Simulation summary

compound	space group	system	functional	remark	result	observed
TaNbP2	Imm2	+4.5% uniaxial strain along [010]	HSE06	-	computed E_gap 0.00 eV	-
D022 NbNi3	-	-	GGA-PBEsol	-	enthalpy of formation -0.33 eV/atom	NbNi3 (δ): formation enthalpy -130 kJ/mol
Hf2Au	I4/mmm, tetragonal	(001) in-plane biaxial strain of +4.5%	r²SCAN	-	density of electronic states g(E) within roughly 0.2 eV on either side of the Fermi level 0.600 states/eV per atom; average band velocity magnitude at E_F 3.719 10⁵ m/s; strain energy 37.52 meV/atom; average in-plane stress (σ_xx + σ_yy)/2 (tensile > 0) 6.000 GPa	-
NiHgSn4	P4/mmm, tetragonal	under 6 GPa	GGA-PBE	-	cell volume per atom 23.2 Å³ per atom	-
HfSnS4	P-3m1	-1.2% biaxial strain in the (0001) plane	vdW-DF-cx	-	strain energy 3.345 meV/atom; average in-plane stress (σ_xx + σ_yy)/2 (tensile > 0) -2.035 GPa	-
Hf2Ti2VSi3	Pm, monoclinic	-	PET-OMat-S (machine-learned potential)	without LO-TO splitting	top zone-centre optical mode 398 1/cm	-
LuGaYN3	Imm2	at 9 GPa	GGA-PBE	-	longest Y–neighbour distance in the first coordination sphere 2.387 angstrom; volume change -4.749 %	-
WNiSi2	P4/mmm, tetragonal	-	GGA-PBE	-	density of electronic states g(E) within roughly 0.2 eV on either side of the Fermi level 0.460 states/eV per atom; average band velocity magnitude at E_F 4.801 10⁵ m/s	-
ordered Ga0.75Al0.25N	P3m1, trigonal	-	PET-OMat-S (machine-learned potential)	-	cell volume per atom 11.5 Å³ per atom	-
PdNiAu2Sn4	P-3m1, trigonal	(0001) in-plane biaxial strain of +1.2%	GGA-PBEsol	-	cell volume per atom 20.3 Å³ per atom	-
ScAlN2	P3m1	-	r²SCAN	doubtful	electron effective mass m* 0.80 m₀	-
CoSe2 (cobalt diselenide)	Pa-3, cubic	fixed CoTe2 cell	HSE06	-	highest spin magnetic moment among all atomic sites 1.462 Bohr magnetons	-
TiSiO4 (titanium orthosilicate)	Pnc2, orthorhombic	(001)-plane biaxial strain: -3%, cell clamped out of plane	GGA-PBE	-	hole conductivity effective mass (directional harmonic mean) 1.671 m₀; strain energy 37.10 meV/atom; average in-plane stress (σ_xx + σ_yy)/2 (tensile > 0) -22.16 GPa	-
LaTl2	P6_3/mmc, hexagonal	-	PBE+D3(BJ)	-	density of electronic states g(E) within roughly 0.2 eV on either side of the Fermi level 0.584 states/eV per atom	-
spinel cobalt chromite	-	(001) in-plane biaxial strain of -0.8%	rigid-ion Morse (force field)	-	strain energy 0.981 meV/atom; average in-plane stress (σ_xx + σ_yy)/2 (tensile > 0) -1.885 GPa	-
Cu3S2Se	P-6m2, hexagonal	-	LDA	doubtful: it includes the strain energy of another functional's geometry	enthalpy of formation -0.24 eV/atom	-